Computed values

When a lone Ru adatom on 3% biaxially compressed Cu(110) is calculated with r2SCAN+rVV10 (remark: not checked against measurements; the adatom is metastable, as it's lower once it enters or rearranges the surface), the hopping diffusion barrier E_hop along the lowest-barrier direction is 0.431 eV, the hopping diffusion barrier along the second easiest direction is 1.862 eV and the exchange diffusion barrier with a surface atom is 0.242 eV.